{"formula": "tetragonal Co₁₄Ni", "sg": "P4₂/mnm", "case": "N interstitial", "xc": "DFT-r2SCAN", "binding energy of one added N atom [eV]": -1.07, "volume that one added N atom takes up [Å³]": 7.6, "change of the cell's net moment with one N atom added [μB]": -0.39}
{"formula": "cubic Ag (metallic silver)", "sg": "Fm3̄m", "case": "(100) slab", "xc": "DFT-r2SCAN", "surface energy [J/m²]": 1.01, "expt.": "Ag (Fm-3m): mean surface energy = 1.14 J/m²"}